Simulation summary

gas-phase reaction Hf(MeCp)I3 → Hf(MeCp)I2 + I; ωB97M-V//PBE0-D3(BJ) (remark: not checked against measurements); ΔH_diss(298 K) of the bond: 325.7 kJ/mol; Gibbs free energy change of the reaction at 298 K and 1 bar: 281 kJ/mol; Gibbs free energy change of the reaction at 500 K and 1 bar: 250 kJ/mol; Gibbs free energy change of the reaction at 700 K and 1 bar: 219 kJ/mol
EtCp adsorbed on Co/Si-terminated CoSi2(110); r2SCAN+rVV10//rev-vdW-DF2 (remark: the same calculation in rev-vdW-DF2 missed its lab check); formation energy ΔE_f with respect to gaseous CH4 and H2: 6.73 eV
shorted metal-ferroelectric-metal structure of Pca2_1 Hf0.5Zr0.5O2(001) with Ti-terminated TiN(111) as top and bottom electrodes, 10 cation monolayers, chemically ordered, rocksalt TiN epitaxially strained to the ferroelectric, atomically sharp interfaces, monodomain, P referenced to the Fm-3m fluorite phase; PBEsol on r2SCAN+rVV10 geometries (remark: not checked against measurements; the film became distorted at an interface); out-of-plane electric field E_film (negative if opposed to the polarization P): -1.4 MV/cm
underdense amorphous InGaZnO4 of density 5.53 g/cm³, In atom (bonded to 6 O at 2.15 to 2.45 Å), quenched, defect-free, sample ID 6; r²SCAN (remark: such values missed their lab check, which had only other elements; a learned potential made the glass); indium-115 quadrupolar coupling C_Q: 214 MHz; electric-field-gradient (EFG) asymmetry η: 0.45
surface reaction CH(ads) + O(ads) → OH(ads) + C(ads) on Rh(111); harmonic transition-state theory on r2SCAN+rVV10//rev-vdW-DF2 (remark: the same calculation in rev-vdW-DF2 missed its lab check on barriers; the slab's lower magnetic state isn't used); log₁₀(k_1/s⁻¹), forward step, per site with θ = 1 for each adsorbed reactant, T = 200 °C: -6.1; log₁₀(k_1/s⁻¹), forward step, per site with θ = 1 for each adsorbed reactant, T = 300 °C: -2.7; log₁₀(k_1/s⁻¹), forward step, per site with θ = 1 for each adsorbed reactant, T = 400 °C: -0.3; log10 of the site-normalized backward rate constant in s⁻¹ at unit coverages, 300 °C: 0.9
LaMgAg [P-62m, no. 189], at the r2SCAN equilibrium geometry; r²SCAN; product of bulk resistivity and electron mean free path for current along a, with constant mean free path: 21.9 ×10⁻¹⁶ Ω m²; c-axis ρ₀λ figure of merit in the constant-mean-free-path approximation: 11.0 ×10⁻¹⁶ Ω m²; ρλ product (constant mean free path, from the direction-averaged conductivity): 16.4 ×10⁻¹⁶ Ω m²
an O vacancy with added H near the interface of amorphous Al2O3 on bixbyite In2O3(001), 5.2 Å into the amorphous Al2O3 from interface 1; TASK (remark: one site in one model; a metastable level in HSE06; the passivant doesn't stay bonded at the defect; includes a wider rearrangement of the stack; the same calculation in HSE06 missed its lab check); position of the +2/+1 defect level above the bixbyite In2O3 valence band maximum: 0.49 eV
germanium-doped ZrO2 in the polar Pca2_1 phase, Ge on 6.25% of cation sites, (001) epitaxial film, biaxial strain of -3%, alloy modelled by one Zr30Ge2O64 SQS, spatially uniform switching by oxygen transit through the metal planes, via Pbcm; r2SCAN+rVV10; volume per cation at the transition state: 32.19 Å³; calculated bandgap energy (at the transition state): 4.1 eV
clean tungsten (110) surface, reaction HfCl4 → HfCl3* + Cl* at a full inhibitor layer of trichloro(propyl)silane (bound by Si(nPr)Cl3 → SiC3H7* + 3 Cl*; 1.3 per nm²), 1.48 nm² surface unit cell; rev-vdW-DF2//r2SCAN+rVV10 (remark: not checked against measurements; from a constrained structure, not a true saddle; the inhibitors move aside, over an unknown barrier); E_TS − E(separated reactants): -1.40 eV; inhibitor-induced shift in transition-state energy (inhibited minus uninhibited surface, each at its best site): 1.22 eV
amorphous Si3N4 with 4.3 NH2 and 4.3 NH per 100 Å² of surface, reaction N-H* + HfCp(OMe)3 → N-Hf(C5H5)(OMe)2* + MeOH (HfCp(OMe)3 = (cyclopentadienyl)trimethoxohafnium) at a full inhibitor layer of acetic acid (bound by AcOH + NH2* → C2H3O2* + NH3; 4.3 per nm²), less one molecule per cell,, lateral cell area 1.16 nm², under 10 Pa of gas; transition-state theory on r2SCAN+rVV10 (remark: not checked against measurements; its edge-sharing tetrahedra may be unusually reactive; one patch of a glass that a learned potential made; the slab has a lower form; with estimated vibrations); log10 of the net rate per site in s⁻¹ at 150 °C, ignoring competing reactions: -4.8; log10 of the net rate per site in s⁻¹ at 250 °C, ignoring competing reactions: -5.2; log10 of the net rate per site in s⁻¹ at 350 °C, ignoring competing reactions: -5.4
clean molybdenum (110) surface, reaction MoO2Cl2 → MoO2Cl* + Cl* at a full inhibitor layer of trimethoxy(phenyl)silane (bound by SiPh(OMe)3 → SiC9H13O3* + ½ H2; 1.3 per nm²), less one molecule per cell,, 1.54 nm² surface unit cell; optB88-vdW//r2SCAN+rVV10 (remark: not checked against measurements); ΔE, separated reactants → adsorbed products: -5.05 eV
the reaction cyclo[CH2CHCHCHCHCHCHCH]* + O* → cyclo[CCHCH2CHCHCHCHCH]* + OH* on Cu(111); optB88-vdW//rev-vdW-DF2 (remark: the same calculation in rev-vdW-DF2 missed its lab check); reaction barrier referenced to the separately adsorbed reactants: 1.04 eV